Formula  Space group  Method  Bader volume averaged over Y sites [Å3]  Bader volume averaged over Sc sites [Å3]  Bader volume averaged over In sites [Å3]
In9Sc2Y  P4/mmm  DFT (r2SCAN)  17.1  13.4  26.2